With r2SCAN+rVV10, we obtain for NO/Si(100)-(2×1)-H (one H bonded to each dimer atom) (not dissociated, surface concentration 0.85E14 cm-2) (remark: at best metastable, as a reacted form is lower in r2SCAN+rVV10) a deformation energy of the surface of 0.01 eV, a deformation energy of the adsorbate of 0.00 eV, an interaction energy of the deformed adsorbate and surface of -0.21 eV, a nonlocal dispersion term of the adsorption energy of -0.12 eV, a zero-point energy change on adsorption of 0.02 eV and a highest harmonic wavenumber of the adsorbate of 1882 cm-1.
Calculations on the reaction ethanedithiol → C2H5S2* + H* (by S-H scission, opening one of the surface's Si-O bonds; ethanedithiol = 1,2-ethanedithiol) on amorphous SiO2 film surface with an areal OH density of 4.1/nm² (1.45 nm² periodic slab, gas held at 10 Pa) with transition-state theory on rev-vdW-DF2//r2SCAN+rVV10 (remark: this method missed its lab check on sticking probabilities; one patch of a glass that a learned potential made; the product can fall back, so it assumes a further step that takes 1 s; the slab has a lower form) yield a log10 of the net rate per site in s⁻¹, ignoring competing reactions (150 °C) of -11.0, a log10 of the net rate per site in s⁻¹, ignoring competing reactions (250 °C) of -11.5, a log10 of the net rate per site in s⁻¹, ignoring competing reactions (350 °C) of -11.9 and a log10 of the net rate per site in s⁻¹, ignoring competing reactions (450 °C) of -12.1.
Calculations on a 6-atom Ag cluster on the bare GaAs(110) surface (most stable configuration found, no reaction with the surface) with PBEsol (remark: the same calculation in r2SCAN+rVV10 missed its lab check; a larger cell may hold a lower, longer shape; the flat form isn't level) yield a binding energy per atom against isolated adatoms (positive if bound) of 0.54 eV, an energy to detach one atom as an isolated adatom of 0.87 eV, an energy per atom relative to the bulk metal of 0.66 eV, a binding energy per atom against free atoms (positive if bound) of 2.43 eV, an energy to split into adsorbed clusters of 4 and 2 atoms of 0.29 eV and an energy to split into adsorbed clusters of 3 and 3 atoms of 0.49 eV.
With PBE0-D3(BJ)//ωB97X-D3(BJ), we obtain for YCl3(PH3)(g) dissociating to YCl3(g) and PH3(g) (remark: not checked against measurements) a bond dissociation energy at 0 K of 0.87 eV.
Calculations on an O atom (in HOZn; bonded to H and Zn, and to Zn of the surface) of the adsorbed product of the step O-ZnEt* + H2O → O-Zn(OH)* + C2H6 (earlier: ZnEt2 binds at O-H and loses Et as C2H6) on amorphous InGaZnO4 with 6.9 OH per nm² (coverage 0.86 per nm²) with r2SCAN+rVV10 (remark: one small patch, and a learned potential made the glass; the surface is metastable, as it has a lower form; the product may have lower forms) yield a bond length O-H of 0.96 Å, a bond length O-Zn of 1.91 Å, a bond length O-Zn (to the surface) of 2.02 Å and a height above the adsorbate-free surface's top heavy atom of 0.5 Å.
With HSE06-D3(BJ)//r2SCAN+rVV10, we obtain for the etch step (*N)3SiF + HF(g) + H2O(g) → (*N)2SiF2 + *NH + H2O(g) (HF breaking the Si-N back bond, with H2O as the proton's relay) on a-Si3N4 surface at coverages of 4.3 nm⁻² for NH2 and 4.3 nm⁻² for NH (attack on the 1.74 Å bond of the Si with pre-reaction bonds to F (1.61 Å) and N (1.74, 1.74, 1.75 Å), in a cell of 1.16 nm²) (remark: one patch of a glass that a learned potential made; one site of one small amorphous model; the surface is metastable, as it has a lower form) a theoretical gap of the thin slab with its surface states (before the step) of 4.51 eV, a highest occupied level of the slab (before the step, relative to vacuum) of -5.37 eV and a lowest unoccupied level of the slab (before the step, relative to vacuum) of -0.86 eV.
Calculations on single Zr adatom on a free-standing pristine 1H-MoSe2 monolayer with r2SCAN+rVV10 (remark: not checked against measurements; assumes that the spin changes freely; a lower state that displaces an atom of the sheet isn't counted) yield a barrier to pass through the sheet from its deepest site of 1.15 eV.
With PBEsol, we obtain for random vacancies on the Si sublattice of hexagonal Pd2Si in P-62m, no. 189 (Si-site fraction 10%, overall site fraction 3.2/100) (remark: part may come from the host's own distortion; many defects may have changed form on relaxing) a root-mean-square displacement of the atoms from their lattice sites of 0.23 Å and a largest principal strain against the perfect crystal at equal volume (in any cell, uncertain by up to 2 points) of 1.8 %.